DFT results

formula & case & method & remark & result \\
\hline
amorphous In-Ga-O with In:Ga = 1:5 & Ga atom (bonded to 4 O; 2.96 Å from the defect) at an O vacancy holding one H (charge -1; as H on metal; the missing O was bonded to 1 In and 2 Ga; nearest metals Ga at 1.7 Å, In at 1.9 Å, Ga at 2.1 Å, Ga at 3.1 Å and Ga at 3.6 Å) & HSE06 on r2SCAN geometries & such values missed their lab check; a learned potential made the glass; metals trap two of the electrons, and in HSE06 such forms are almost never as stable as charge +1; the sign means little, as η is near 1 & ⁷¹Ga QCC (C_Q) 15.8 MHz \\
amorphous Ga-Zn-O with Ga:Zn = 5:1 & Ga atom (neighbours O at 1.81, 1.83, 1.90 and 1.98 Å; nearest metal Ga at 3.16 Å; 3.32 Å from the defect) at an O vacancy (charge +2; the missing O was bonded to 3 Ga; nearest metals Ga at 1.8 Å, Ga at 2.4 Å, Ga at 2.6 Å, Ga at 2.9 Å and Ga at 3.3 Å) & LAK on r2SCAN geometries & such values missed their lab check; a learned potential made the glass; includes a lasting rearrangement of the glass & ⁷¹Ga QCC (C_Q) 19.1 MHz; quadrupolar asymmetry 0.82 \\